DFT results

Calculations on the aqueous cleavage of the Si-N bond of Si(NHSiH3)(NH2)2-NH2 (a cluster model of silicon nitride) by HF with H3O⁺ (3 further explicit waters, etchant at 1 mol/L, its parts already together, associative path) with r²SCAN-D4/SMD//B3LYP-D4 (remark: this method missed its lab check; ωB97M-V's Si-N barriers are far below those from measured etch rates) yield a Gibbs free energy barrier at 25 °C (largest rise from the reactants or any preceding minimum) of 33.4 kJ mol⁻¹ and a log₁₀(k_TST/s⁻¹) per bond (25 °C, [preassociated etchant] = 1 M) of 6.9. Calculations on interstitial O at the asymmetric 61.9° grain boundary (1 -5 5)/(-7 -1 1) (Σ17) in fluorite CoSi2 (site ranked 3 of 77 from the most stable by a learned potential, 0.99 solute atoms per nm²) with r²SCAN + Landauer transport (remark: this method missed its lab check on pure metals' clean boundaries; may depend on the cell's size; may not be converged) yield a segregation-induced change in GB specific resistance of -0.33 fΩ m², an ASR (area-specific resistance) of 2.64 fΩ m², a mean electron reflection probability for incidence from the (1 -5 5) grain of 67.9 %, a mean electron reflection probability for incidence from the (-7 -1 1) grain of 67.6 % and a conductance per area from the Landauer formula of 0.2568 ×10¹⁵ S/m². With ωB97M(2)//PBE0-D3(BJ), we obtain for the gas-phase reaction [Sc(OtBu)3]2 → 2 Sc(OtBu)3 (remark: not checked against measurements) an enthalpy change of dissociation at 298 K of 305.0 kJ mol⁻¹. Calculations on the Ruddlesden-Popper phase Sr2TiO4 (stress-free I4/mmm crystal, undistorted RP cell directions, a no longer than b) with PBEsol (remark: not checked against measurements) yield an average M–X–M angle between connected octahedra of 180.0 degrees. With PBEsol, we obtain for the 8-formula-unit BaTiO3 perovskite supercell with 7 Hf substituted for Ti (one stress-free SQS supercell, P4/m symmetry, apc ≤ bpc ≤ cpc) (remark: not checked against measurements; its symmetry isn't settled) a unit-cell dimension a of 4.136 angstrom, a lattice parameter b of 4.136 angstrom, a unit-cell dimension c of 4.138 angstrom, a V/Z of 70.79 Å³ and an average M–X–M angle between connected octahedra of 178.3 degrees. Calculations on BaIn2 (No. 74) (r2SCAN-optimized geometry with lattice parameters a < b < c) with r²SCAN + spin-orbit coupling yield a ballistic-limit conductance per cross-sectional area, current crossing the (111) plane of 0.132 ×10¹⁵ S/m². With DD-RSH-CAM, we obtain for Cu incorporated on the Zn sublattice (CuZn) in sphalerite ZnTe (remark: this charge state isn't settled) a r_min(Cu–Te), charge state q = +1 of 2.56 angstrom, a Cu off-site displacement, q = +1 of 0.01 angstrom, a r_min(Cu–Te), charge state q = 0 of 2.57 angstrom, a Cu off-site displacement, q = 0 of 0.01 angstrom, a r_min(Cu–Te), charge state q = -1 of 2.57 angstrom and a Cu off-site displacement, q = -1 of 0.02 angstrom. With LAK + Boltzmann transport with a constant relaxation time, we obtain for D024 ZrPt3 (No. 194) (r2SCAN-relaxed structure) (remark: the same calculation in r2SCAN missed its lab check on Hall coefficients for a constant mean free path; a component's sign depends on the scattering that is assumed; so anisotropic that a polycrystal's value can lie far from the mean) an initial slope dρ_H/dB of the ordinary Hall resistivity for B ∥ a at 295 K (negative if electron-like) of 18.8 ×10⁻¹⁰ m³/C, a low-field ordinary Hall coefficient RH at 295 K for B ∥ c of 62.1 ×10⁻¹⁰ m³/C and an ordinary Hall effect (OHE) coefficient averaged over orientations at 295 K (weak field, negative for electrons) of 33.2 ×10⁻¹⁰ m³/C. Calculations on a Zn atom (bonded to 4 O; 3.78 Å from the defect) at an O vacancy holding two H (charge +2; as one H on metal and a hydroxyl; the missing O was bonded to 1 In, 1 Ga and 2 Zn; nearest metals Zn at 1.8 Å, Zn at 2.0 Å, Ga at 2.2 Å, In at 2.9 Å and Zn at 3.3 Å) in amorphous In-Ga-Zn oxide (In:Ga:Zn = 2:1:2) with r2SCAN (remark: not checked against measurements; a learned potential made the glass; without the cell's charged background, about 0.2 eV higher per unit of positive charge; with the core hole its sign may differ) yield a Zn 1s binding energy shift in the initial-state approximation, relative to the Zn mean in the pristine film of 0.14 eV and an initial-state zinc 1s core-electron binding energy minus that of the same atom without the defect of 0.05 eV. With r²SCAN+rVV10, we obtain for a freestanding (10-10)-oriented α-Al2O3 (corundum structure, R-3c) film 12 cation layers thick (Miller indices based on a 4.8 × 4.8 × 13.0 Å unit cell, relaxed in-plane lattice constants, areas taken before relaxation, unpassivated) (remark: not checked against measurements) a mean effective coordination number CN_eff for cation plane 1 from the top surface and its counterpart from the bottom surface of 3.9, a mean effective coordination number CN_eff for cation plane 2 from the top surface and its counterpart from the bottom surface of 5.0, a mean effective coordination number CN_eff for cation plane 3 from the top surface and its counterpart from the bottom surface of 5.5, a mean effective coordination number CN_eff for cation plane 4 from the top surface and its counterpart from the bottom surface of 5.7, a mean effective coordination number CN_eff for cation plane 5 from the top surface and its counterpart from the bottom surface of 5.9 and a mean effective coordination number CN_eff for cation plane 6 from the top surface and its counterpart from the bottom surface of 5.8. Calculations on an O atom (neighbours Ga at 1.90 Å (which has 4 O), Ga at 1.91 Å (4 O), Ga at 1.94 Å (3 O); 5.8 Å from the defect) at an O vacancy holding one H (charge 0; as H on metal; the missing O was bonded to 1 Ga and 3 Zn; nearest metals Zn at 2.0 Å, Zn at 2.0 Å, Ga at 2.0 Å, Zn at 2.1 Å and Zn at 3.6 Å) in a-GaZnO (Ga:Zn = 1:1) with r2SCAN (remark: a learned potential made the glass; this form is never the stable one in HSE06) yield an integrated s spin density within the atom's PAW sphere of 0.008 electrons and a p-electron spin moment of the atom within its PAW sphere of 0.038 electrons. Calculations on gaseous SiCl3(NSi2H6) (NSi2H6: disilylamido) with PBE0-D3(BJ) yield a Si-Cl bond length (central atom to ligand) of 2.036 angstrom, a Si-N bond length (central atom to ligand) of 1.691 angstrom, a q(Si) of the central atom, IAO of 1.24 e and a Bader charge of the central Si atom of 3.02 e.